DFT results

Crystal; Symmetry; Functional; Bulk modulus B0 [GPa]
VPd₃Cu₂; #123; GGA-PBEsol; 195
Ba3HfTi2O9; P-3m1; GGA-PBEsol; 175
ordered Hg₀.₅Zn₀.₅Se; #186; GGA-PBEsol; 56
MgHf3N; Pm-3m; PET-OMAD-S (machine-learned potential); 133
CdTiTa; #129; MACE-MPA-0 (machine-learned potential); 92
ordered CuGa₀.₅Al₀.₅SeS; #1; PET-OMat-S (machine-learned potential); 70
ordered Cs₀.₄K₀.₆Cl₀.₂I₀.₈; #71; MACE-MPA-0 (machine-learned potential); 10
PdAuAgIn; #119; SevenNet-0 (machine-learned potential); 112
ordered Sn₀.₅Ge₀.₂₅Si₀.₂₅; #25; GGA-PBEsol; 56
K₄GaBr₅; #79; PET-MAD-S 1.6 (machine-learned potential); 14
Au2InSnSb2; R3m; HSE06 hybrid DFT; 74
ordered Ba₀.₂Sr₀.₆Ca₀.₂O; #8; GGA-PBEsol; 91